Computed values

RPBE run on ilmenite-type MgSiO3 (remark: doubtful: it includes the strain energy of another functional's geometry) finished: heat of formation = -2.43 eV/atom; vs measured: formation enthalpy -1486.6 kJ/mol (ilmenite, 298 K)
GGA-PBEsol run on TaN (space group P-62m), (10-10) surface, 16.5 Å film finished: E_surf = 2.97 J/m²
SevenNet-l3i5 (machine-learned potential) run on ZrO2 (space group Pnma), (001) slab, 9.7 Å thick film finished: E_surf = 0.70 J/m²; vs measured: ZrO2 (amorphous): mean surface energy 0.5 J/m² (surface in air, drop solution calorimetry)
MACE-MPA-0 (machine-learned potential) run on AlP (space group Imm2), neutral O interstitial, in-plane strain: -1% biaxial, plane: (110), cell size: 32 atoms, μ_Al at the Al-rich limit finished: defect formation energy = -1.84 eV
GGA-PBE run on Ti2Zr (space group P6/mmm), neutral vacancy on the Ti sublattice, 36-atom simulation cell, Zr-rich chemical potentials (remark: doubtful: it includes the strain energy of another functional's geometry) finished: defect formation energy = 1.41 eV
PET-MAD-S 1.6 (machine-learned potential) run on InSc5N6 (space group C2/m) finished: compression modulus = 192 GPa
HSE06@PBE run on orthorhombic tridymite (SiO2) (space group C2221) finished: calculated energy gap = 7.36 eV; vs measured: SiO2 (phase not stated): band gap 9.0 eV (indirect)
PBE0 run on Cd2ZnS2Se (space group P3m1), As substituting for S (next to 3 Cd and 1 Zn), 12.5% As finished: calculated widest gap in the density of states around EF = 1.085 eV, calculated highest occupied to lowest unoccupied eigenvalue gap = 0.000 eV, maximum spin magnetic moment on a single atom = 0.301 μ_B